Simulation summary

Formula	Case	Theory	Remark	Result
free-standing HfO<sub>2</sub> slab (parent phase: polar orthorhombic Pca21, orientation: (101), cation layers: 8)	bulk P along [001], NH-substituted surfaces (1 O replaced per 36 Å² on each)	r2SCAN+rVV10	not checked against measurements; includes the effect of the field from its faces' net charge; it may have no barrier to the lower form; only metastable	excess energy per surface area (mean of both faces, relative to the crystal and free NH3 and H2O at 0 K) 2.786 J/m²; energy relative to the bulk monoclinic (P21/c) phase and free NH3 and H2O at 0 K 835.9 meV per cation; energy change from the bare film (per O replaced by NH, taking up NH3 and giving off H2O, negative if favorable) 0.945 eV; energy above the lowest structure found for this film 21 meV per cation
a free-standing (001) film of 2 cation layers cut from tetragonal (P42/nmc) ZrO2	indexed on a 3.6 × 3.6 × 5.2 Å cell, with 2 × (O replaced by 2 F) on each face per 26 Å² cell	LDA on r2SCAN+rVV10 geometries	not checked against measurements; the film left that phase as it relaxed, and what it became depends on the search	excess energy per surface area (mean of both faces, relative to the crystal and free HF and H2O at 0 K) -1.415 J/m²; energy relative to the bulk monoclinic (P21/c) phase and free HF and H2O at 0 K -1086.2 meV per cation; energy change from the bare film (per O replaced by 2 F, taking up HF and giving off H2O, negative if favorable) -2.378 eV; magnitude of the difference between its faces' vacuum levels 0.00 eV
a free-standing (100) film of 4 cation layers cut from tetragonal (P42/nmc) Hf0.5Zr0.5O2	indexed on a 3.6 × 3.6 × 5.2 Å cell, Hf and Zr in alternate planes, bare	LDA on r2SCAN+rVV10 geometries	not checked against measurements; the film left that phase as it relaxed, and what it became depends on the search	excess energy per surface area (mean of both faces, relative to the crystal) 1.353 J/m²; energy relative to the bulk monoclinic (P21/c) phase 867.4 meV per cation; magnitude of the difference between its faces' vacuum levels 0.00 eV